First-principles data

Within DFT-PBEsol, trigonal CaMg₂Sb₂ [P3̄m1] (under uniaxial strain of +0.5% in the [112̄0] direction) is found to have an elastic strain energy of 0.140 meV/atom and a σ (uniaxial, tension positive) of 0.337 GPa.